Computed values

Ir2HgGa [Fm-3m] was studied in MS-B86bl (remark: doubtful), where its optical reflectance for 589 nm light equals 49.69 %, its optical constant n at 589 nm equals 3.017 and its optical extinction coefficient at a wavelength of 589 nm equals 2.802.

PtPdNiGa [Pmmm] was studied in r2SCAN, where its optical reflectance for 589 nm light equals 66.32 %, its optical constant n at 589 nm equals 3.181, its optical extinction coefficient at a wavelength of 589 nm equals 4.506 and its optical extinction coefficient at a wavelength of 193 nm equals 1.796.

Within r2SCAN, NaRuS3 [R-3] (remark: doubtful: the cells may differ in a second way, such as a distortion that only some of them made, so their differences needn't come from the stated change) is found to have an optical reflectance for 589 nm light of 30.69 %, an optical constant n at 589 nm of 2.705, an optical extinction coefficient at a wavelength of 589 nm of 1.373, an optical constant n at 193 nm of 1.724 and an optical extinction coefficient at a wavelength of 193 nm of 1.265.

Within SCAN+rVV10, Ir4ZnGa3 [P4/mmm, #123] is found to have an optical reflectance for 589 nm light of 46.19 %, an optical constant n at 589 nm of 2.952, an optical extinction coefficient at a wavelength of 589 nm of 2.515, an optical constant n at 193 nm of 2.556 and an optical extinction coefficient at a wavelength of 193 nm of 1.579.

Within PBEsol, PdHg2Zn2 [R-3m, #166] is found to have an optical reflectance for 589 nm light of 60.31 %, an optical constant n at 589 nm of 2.500 and an optical extinction coefficient at a wavelength of 589 nm of 3.598.

Within r2SCAN, Cd2Sn2STe3 [P4mm] is found to have an optical reflectance for 589 nm light of 46.79 %, an optical constant n at 193 nm of 1.187 and an optical extinction coefficient at a wavelength of 193 nm of 1.949.

Within PBEsol, Ta2WSi3C6 [P3m1] is found to have an optical reflectance for 589 nm light of 30.20 %, an optical constant n at 589 nm of 2.712, an optical constant n at 193 nm of 2.554 and an optical extinction coefficient at a wavelength of 193 nm of 2.122.

Pb3Zn3S2Te4 [P4mm, #99] (keeping the Pb3Cd3S2Te4 lattice) was studied in vdW-DF2, where its optical reflectance for 589 nm light equals 57.12 %, its optical constant n at 589 nm equals 4.018, its optical extinction coefficient at a wavelength of 589 nm equals 3.508, its optical constant n at 193 nm equals 1.171 and its optical extinction coefficient at a wavelength of 193 nm equals 1.609.